Calculated properties

r²SCAN + dilute-defect thermodynamics predicts that WSi$_{2}$ (tungsten disilicide) in I4/mmm (0.2 at.% excess W) (remark: this method missed its lab check on diffusion in compounds; a lower path may exist; uses lower magnetic states in which it wasn't relaxed; may not be converged with the cell's size) has an effective activation energy for divacancy-mediated diffusion in the basal plane at 300 °C (formation + migration) of 9.24 eV.